First-principles data

With harmonic transition-state theory on RPBE//rev-vdW-DF2, we obtain for CH2CH(CH)O* + O* → CHCH(CH)O* + OH* on Ir(211) a log10 of the forward rate constant in s⁻¹ (200 °C, per site at unit coverages) of -3.4, a log10 of the forward rate constant in s⁻¹ (300 °C, per site at unit coverages) of -0.5, a log10 of the forward rate constant in s⁻¹ (400 °C, per site at unit coverages) of 1.5 and a log10 of the backward rate constant in s⁻¹ (300 °C, per site at unit coverages) of -2.3.
Calculations on CCHCHCHCCHCH2CO* + O* → CCHCHCHCCCH2CO* + OH* on Rh(211) with harmonic transition-state theory on r2SCAN+rVV10//rev-vdW-DF2 (remark: the same calculation in rev-vdW-DF2 missed its lab check on barriers; the slab's lower magnetic state isn't used) yield a log10 of the forward rate constant in s⁻¹ (200 °C, per site at unit coverages) of -2.3, a log10 of the forward rate constant in s⁻¹ (300 °C, per site at unit coverages) of 0.5, a log10 of the forward rate constant in s⁻¹ (400 °C, per site at unit coverages) of 2.5 and a log10 of the backward rate constant in s⁻¹ (300 °C, per site at unit coverages) of -3.3.
With harmonic transition-state theory on rev-vdW-DF2, we obtain for HCOOH* + O* → HCOO* + OH* on Mo(321) (remark: this method missed its lab check on barriers) a log10 of the forward rate constant in s⁻¹ (200 °C, per site at unit coverages) of 11.6, a log10 of the forward rate constant in s⁻¹ (300 °C, per site at unit coverages) of 11.7, a log10 of the forward rate constant in s⁻¹ (400 °C, per site at unit coverages) of 11.7 and a log10 of the backward rate constant in s⁻¹ (300 °C, per site at unit coverages) of 5.7.
With harmonic transition-state theory on RPBE//rev-vdW-DF2, we obtain for CH3C(O)NC* + O* → CH2C(O)NC* + OH* on Ru(10-15) (remark: the barrier may be too low, as DFT didn't follow the whole path) a log10 of the forward rate constant in s⁻¹ (200 °C, per site at unit coverages) of -4.1, a log10 of the forward rate constant in s⁻¹ (300 °C, per site at unit coverages) of -1.3, a log10 of the forward rate constant in s⁻¹ (400 °C, per site at unit coverages) of 0.7 and a log10 of the backward rate constant in s⁻¹ (300 °C, per site at unit coverages) of 1.2.
Calculations on the reaction Mo((CH3)3CNH)(NH2)* → Mo((CH3)3CNH2)(NH)* on Mo/N-terminated β-Mo2N(001) with harmonic transition-state theory on RPBE//rev-vdW-DF2 (remark: the program warned about an electronic state) yield a log10 of the forward rate constant in s⁻¹ (200 °C) of -3.3, a log10 of the forward rate constant in s⁻¹ (300 °C) of -0.3 and a log10 of the forward rate constant in s⁻¹ (400 °C) of 1.8.